Computed values

[DFT-r2SCAN] hexagonal WMo2C3 (tungsten molybdenum carbide) (P-6m2, #187): electronic density of states near the Fermi level (within about 0.4 eV) = 0.186 states/eV per atom
[optB86b-vdW] trigonal WReS4 (tungsten rhenium sulfide) (P-3m1, #164) (remark: doubtful): electronic density of states near the Fermi level (within about 0.4 eV) = 0.466 states/eV per atom
[DFT (LDA)] HfVN2 (P4/mmm), spins ferromagnetic: electronic density of states near the Fermi level (within about 0.4 eV) = 0.728 states/eV per atom, largest local spin magnetic moment μ_spin = 0.000 μ_B
[rSCAN] TaWCrC (P3m1): electronic density of states near the Fermi level (within about 0.4 eV) = 0.729 states/eV per atom
[DFT-PBEsol] rhombohedral Co2Ni3Si10 (cobalt nickel silicide) (R-3m, #166), +0.8% isotropic strain within the (0001) plane: electronic density of states near the Fermi level (within about 0.4 eV) = 0.227 states/eV per atom, E_strained − E_unstrained = 1.697 meV per atom, avg. in-plane stress (+ = tension) = 2.629 GPa
[DFT-r2SCAN] monoclinic Nb2TiWO8 (niobium titanium tungsten oxide) (Cm, #8): electronic density of states near the Fermi level (within about 0.4 eV) = 0.357 states/eV per atom
[DFT-r2SCAN] hexagonal NbVN2 (niobium vanadium nitride) (P-6, #174), -1.5% isotropic strain within the (0001) plane: electronic density of states near the Fermi level (within about 0.4 eV) = 0.126 states/eV per atom, E_strained − E_unstrained = 11.28 meV per atom, avg. in-plane stress (+ = tension) = -12.52 GPa
[DFT-PBE] orthorhombic HfZrCN (Pmm2, #25): electronic density of states near the Fermi level (within about 0.4 eV) = 0.355 states/eV per atom